1. Mg5VO6 (C2/m): r2SCAN+U elastic constant (C44) 125 GPa, elastic constant (C55) 126 GPa, elastic constant (C66) 130 GPa, elastic constant (C15) 7.2 GPa, elastic constant (C25) -7.3 GPa, elastic constant (C35) -0.4 GPa
2. monoclinic YPd$_{2}$F$_{8}$ (C2/m): r²SCAN elastic constant (C44) 10.3 GPa, elastic constant (C55) 14.1 GPa, elastic constant (C66) 17.1 GPa, elastic constant (C15) -23.1 GPa, elastic constant (C25) 2.8 GPa, elastic constant (C35) -9.9 GPa
3. triclinic C$_{7}$H$_{8}$N$_{2}$O$_{3}$S (P-1): r2SCAN+rVV10 elastic constant (C11) 31.2 GPa, elastic constant (C12) 15.2 GPa, elastic constant (C13) 15.6 GPa, elastic constant (C22) 43.6 GPa, elastic constant (C23) 11.8 GPa, elastic constant (C33) 29.8 GPa
4. monoclinic Te$_{2}$O$_{5}$ (ditellurium pentoxide) (P2$_{1}$): r²SCAN elastic constant (C46) -13.3 GPa